## Nb3CN2 (P-62m)
HISS results
computed energy band gap: 0.00 eV

## AsLa2Te (R-3m)
SG4 results
electronic DOS in a window of about ±0.2 eV centered on the Fermi energy: 0.424 states/eV per atom
average electron speed at the Fermi level: 5.667 10⁵ m/s
directionally averaged bare plasma frequency: 3.752 eV
ħω_p,ab: 3.951 eV
unscreened plasma frequency along c: 3.319 eV
orientation-averaged ρλ product: 21.85 10⁻¹⁶ Ω m²

## Ag4AuSn (C2)
WC results
remark: doubtful: it includes the strain energy of another functional's geometry
ΔH_mix relative to Au5Sn (R32) and Ag5Sn (R32): -23.53 meV per atom

## CaPt3Sc2 (P4/mmm)
AM05 results
cell volume per atom: 18.4 Å3/atom